Simulation summary

Within r²SCAN+U+rVV10, Cs2MnBr2Cl4 (I4/mmm) is found to have an E_above_hull of 41 meV atom⁻¹ and a mass density of 3.84 g cm⁻³. Within r²SCAN, Re$_5$Er$_{12}$C$_{15}$ (P$\bar{6}$2m, #189) is found to have a V/N of 15.3 Å³/atom. SnGaTi$_4$ (P$\bar{6}$m2, #187) was studied in r²SCAN, where its C$_{11}$ equals 227 GPa, its C$_{12}$ equals 101 GPa, its C$_{13}$ equals 41.8 GPa, its C$_{33}$ equals 255 GPa and its C$_{44}$ equals 59.7 GPa. CuHoPbSe$_3$ (Pnma, #62) was studied in r²SCAN, where its number of electrons in occupied 6s states per Pb atom equals 2.0, its Pb 6s-band center vs. VBM (occupied states) equals -7.82 eV, its number of electrons in occupied 6p states per Pb atom equals 1.5, its number of electrons in occupied 5d states per Ho atom equals 1.9, its number of electrons in occupied 3d states per Cu atom equals 9.7 and its Cu 3d-band center vs. VBM (occupied states) equals -1.92 eV.